Calculated properties

| crystal | system | method | remark | shortest nonbonded distance from adsorbate F to surface F [Å] | largest change in C-F bond length on adsorption [Å] |
|---|---|---|---|---|---|
| hexafluorobutadiene adsorbed on Si(100)-(2×1), with one F on each dimer atom | coverage 0.85 per nm², intact | r2SCAN+rVV10 | at best metastable, as a reacted form is lower in r2SCAN+rVV10 | 2.70 | 0.014 |